Simulation summary

| formula | symmetry | system | method | remark | result | observed |
|---|---|---|---|---|---|---|
| monoclinic Ag2CuFeO4 | No. 10 | - | r2SCAN+U | - | max. atomic moment 3.99 μ_B; saturation magnetization 0.00 T; FM stabilisation energy against the most favourable competing order -16 meV per magnetic atom | - |
| orthorhombic potassium tetrafluoroberyllate | No. 62 | - | HSE06 hybrid DFT | - | calculated direct band gap 9.62 eV | - |
| cubic Sc3AsTe3 | No. 214 | - | r2SCAN meta-GGA | - | heat of formation -1.5 eV/atom | - |
| BaAgGa6 | P4/mmm | (102) surface | r2SCAN meta-GGA | - | WF 4.0 eV | - |
| In2GeS | I-42d | (101) surface | r2SCAN+rVV10 | - | surface energy γ 0.7 J/m2 | - |
| orthorhombic Y5Au2Si2 (401) | No. 64 | - | r2SCAN meta-GGA | - | surface energy γ 1.2 J/m2 | - |
| hexagonal Y2MoRu3 | No. 194 | - | r2SCAN+rVV10 | - | heat of formation -0.3 eV/atom | - |
| monoclinic Sc6GeSe5 | No. 12 | - | r2SCAN meta-GGA | - | coherence length ξ of the defect-free superconductor calculated with the r2SCAN functional 2894 nm; clean-limit London penetration depth (r2SCAN) 56 nm; twice the first moment of the Eliashberg function α²F(ω) in r2SCAN 160 meV²; logarithmic average phonon frequency ω_log in r2SCAN 18.4 meV | - |
| chalcopyrite BeSnP2 | - | temperature: 300, mass of: P, mass: 118.7 | Boltzmann equation in r2SCAN+rVV10, with P's mass set to 118.7 | - | relative coherence contribution to the lattice thermal conductivity at room temperature (BTE, r2SCAN, one element's mass changed) 0.00 %; four-phonon contribution to the total scattering rate of heat-carrying phonons at room temperature with one element's mass modified (BTE, r2SCAN) 6.0 %; mean free path Λ50 at which the normalized cumulative κ_lat reaches 0.5 (r²SCAN BTE, one element's mass modified, T = 300 K) 375.9 nm; κph,a (300 K, r2SCAN BTE, modified mass for one atomic species) 30.47 W/m-K; b-axis lattice thermal conductivity at room temperature (BTE, r2SCAN) with the atomic mass of one element changed 30.47 W/m-K; c-axis lattice thermal conductivity at room temperature from the Boltzmann transport equation in r2SCAN with the atomic mass of one element altered 28.85 W/m-K | - |
| tetragonal PbPd2O4 (110) | No. 88 | - | DFT (PBEsol) | - | WF 5.5 eV | - |
| cubic ZrCu2Cd | No. 225 | - | r2SCAN meta-GGA | - | volume 16 Å^3/atom | - |
| monoclinic Ag2CdSiTe2Se2 | No. 5 | - | ensemble Monte Carlo (on r2SCAN's valleys corrected by HSE06) | - | drop in electron drift velocity from its peak to its value at twice the peak field 27 %; maximum of the electron velocity–field curve 1.39 10⁷ cm/s; field strength at which the electron drift velocity rises to 90% of its maximum 12 kV/cm; electron mobility parallel to the electric field (Monte Carlo) 1200 cm² V⁻¹ s⁻¹; field Ep at the maximum of the electron velocity-field characteristic 16 kV/cm; average carrier energy for electrons under a 20 kV/cm applied field 0.288 eV | - |
| NiGeF6 | R-3 | - | r2SCAN+U | - | thermal-conductivity-weighted median phonon mean free path Λ50 at room temperature (Boltzmann transport, r2SCAN with Hubbard U) 29.5 nm; Γ_4ph/Γ_total of heat-carrying phonons at room temperature (r2SCAN+U, BTE) 10.0 % | - |
| HfTaN2 | P4/mmm | - | r2SCAN meta-GGA | - | spectral bandwidth of optical hyperbolicity 0.00 eV; chroma C* 6; L* 96; colour coordinate a* -1; b* color value (+ yellow, − blue) 5; lowest principal plasma energy 9.63 eV | - |
| monoclinic Y3NiSn3 | No. 12 | - | r2SCAN meta-GGA | - | heat of formation -0.8 eV/atom | - |
| orthorhombic calcium tellurate | No. 60 | - | HSE06 hybrid DFT | - | net spin moment 0.0 μ_B/atom | - |
| tetragonal Sr2Rh7P6 | No. 113 | - | r2SCAN meta-GGA | - | calculated band gap 0.0 eV | - |
| monoclinic Y4Ni2InSi4 | No. 12 | - | r2SCAN+rVV10 | - | volume 19 Å^3/atom | - |
| orthorhombic YNiC2 | No. 38 | - | DFT (PBEsol) | - | modulus of rigidity (G) 106 GPa; modulus of elasticity in tension 263 GPa | - |
| A15 Mo3Ge | Pm-3n | - | r2SCAN meta-GGA | - | heat of formation -0.2 eV/atom | formation enthalpy -21 kJ/mol |
| CdZn2O3 | Cc | - | HSE06 hybrid DFT | - | calculated direct band gap 1.73 eV | - |
| tetragonal In4SnBi4 | No. 87 | - | r2SCAN+rVV10 | - | spectral bandwidth of optical hyperbolicity 0.00 eV; chroma C* 2; L* 91.6; colour coordinate a* -1; b* color value (+ yellow, − blue) 2; lowest principal plasma energy 6.14 eV | - |
| orthorhombic AuTlSb | No. 33 | - | r2SCAN, with independent particles | - | optical constant k of the film at 365 nm 3.29; index of refraction of the film at 365 nm 1.77 | - |
| tetragonal Dy5Co2Au | No. 140 | - | r2SCAN meta-GGA | 4f moments left out | max. atomic moment 1.02 μ_B; saturation magnetization 0.00 T; abs((N_↑ − N_↓)/(N_↑ + N_↓)) at EF 0.00 %; FM stabilisation energy against the most favourable competing order -20 meV per magnetic atom | - |
| tetragonal La3ZrPd12 (001) | No. 123 | - | r2SCAN meta-GGA | - | surface energy γ 1.4 J/m2 | - |
| monoclinic Zr2CuSi2 (10-1) | No. 12 | - | r2SCAN meta-GGA | - | WF 3.8 eV | - |
| monoclinic manganese tungstate | No. 13 | - | Boltzmann equation in r2SCAN | - | off-diagonal share of the lattice thermal conductivity at room temperature from r2SCAN Boltzmann transport 5.36 %; average phonon broadening relative to mode frequency at room temperature from the BTE with the r2SCAN functional 1.92 % | - |
| tetragonal CuHg2AlTe4 | No. 82 | temperature: 300, grain: 20, mass of: Hg, mass: 65.4 | Boltzmann equation in r2SCAN, with Hg's mass set to 65.4 | - | κl,avg (300 K, BTE, r2SCAN, mass of one element modified) 2.23 W/m-K; phonon thermal conductivity κph in the highest-κ direction at room temperature, from the Boltzmann equation with r2SCAN and a modified mass for one element 2.24 W/m-K; κ_lat along the lowest-conductivity axis (T = 300 K, BTE, r²SCAN, mass of one atomic species changed) 2.19 W/m-K; κL,max/κL,min at room temperature (r²SCAN, BTE, mass of one element modified) 1.02; mean phonon thermal conductivity of the isotopically pure crystal at room temperature from the Boltzmann transport equation in r2SCAN, with the mass of one element altered 2.24 W/m-K; mean phonon Γ/ω at room temperature (r2SCAN BTE, atomic mass of one species altered) 2.67 % | - |
| monoclinic Cu2CdSiSe2S2 | No. 5 | - | strained cells' levels (r2SCAN, without spin-orbit coupling) | - | CBM deformation potential E_def 6.0 eV | - |
| tetragonal ScCuCd2 | No. 139 | - | r2SCAN meta-GGA | - | electrical resistivity of a square nanowire 8 nm wide at room temperature (r2SCAN, with any SOC correction) 30.3 μΩ-cm; r2SCAN Drude scattering time τ of electrons at room temperature, including any SOC correction 7.7 fs; electrical resistivity due to phonon scattering at 77 K in the Ziman approximation, using r2SCAN with any correction for spin-orbit interaction 5.11 μΩ-cm; Drude plasma energy at the r2SCAN level, with any correction for the spin-orbit interaction 5.02 eV; temperature coefficient of resistivity (TCR) due to electron-phonon scattering at room temperature 0.347 % per K; r2SCAN electrical resistivity anisotropy ratio (max/min, including any SOC correction) 1.28 | - |
| tetragonal La4Zn3Bi8 (112) | No. 121 | - | r2SCAN meta-GGA | - | surface energy γ 0.6 J/m2 | - |
| sphalerite zinc telluride | - | - | HSE06 hybrid DFT | - | calculated direct band gap 2.32 eV; calculated band gap with SOC 2.02 eV | band gap 2.26 eV (298 K), band gap 2.25 eV (zinc blende) |